DFT results

Q: What does GGA-PBE give for CaCl2 in Fm-3m?
A: The bulk modulus is 39 GPa.

Task: estimate the AM05 result for ThNi2 in Fd-3m, No. 227.
Answer: bulk modulus 144 GPa